Calculated properties

Al1 Cu1 Y1 in P$\bar{6}$2m, neutral missing copper atom (next to 6 Al and 3 Y), relative to the pure elements, supercell of 27 atoms; r²SCAN+rVV10; formation energy 1.55 eV
T-yttrium orthoniobate; r²SCAN; formation energy -3.52 eV/atom
NiCo$_{2}$S$_{4}$ (nickel cobalt sulphide) in Fd$\bar{3}$m, neutral missing nickel atom, 28-atom host supercell; r²SCAN; density of states within about 0.4 eV of the Fermi level 0.562 states/eV per atom
Zr4TaN4 in I4/m; LDA (remark: doubtful: it includes the strain energy of another functional's geometry); formation energy -1.89 eV/atom
Cd4 Hg1 S6 Zn1 in P3m1, neutral missing sulfur atom (site 2 of 6), 36-atom host supercell; PBE0; calculated widest gap near the Fermi level 1.986 eV; calculated gap between filled and empty levels 1.986 eV
Ag1 Sc1 Sr1 Te3 in P2$_{1}$/m, (001) face, film 9.5 angstroms in thickness; r²SCAN; calculated smallest direct gap 1.253 eV
CaGa2SiN4 in I-42m, neutral Si vacancy, 32-atom cell; DSH; calculated widest gap near the Fermi level 2.151 eV; calculated gap between filled and empty levels 2.151 eV; net spin moment of the cell 4 μB; largest spin moment on one atom 0.742 μB
L21 TaCo$_{2}$Al, copper substituting for aluminum, 1 out of 8; r²SCAN+rVV10; substitution energy 1.94 eV
hexagonal WC in P-6m2, Zr substituting for W, 1 in 18; r²SCAN+SOC; density of states within about 0.4 eV of the Fermi level 0.238 states/eV per atom
HfSe$_{3}$ (hafnium triselenide) in P2$_{1}$/m, niobium substituting for selenium (site 1 of 3), 1 out of 24; rev-vdW-DF2 (remark: doubtful: it includes the strain energy of another functional's geometry); substitution energy -0.26 eV
Ru1 Sc2 Zn4 in P4/nmm, copper substituting for zinc, 1 out of 16; r²SCAN+rVV10; density of states within about 0.4 eV of the Fermi level 0.367 states/eV per atom
Ba2 Cu1 Zn1 in R3m, (11$\bar{2}$0) face, film 8.9 angstroms in thickness; vdW-DF (remark: doubtful: it includes the strain energy of another functional's geometry); surface energy 0.69 J/m2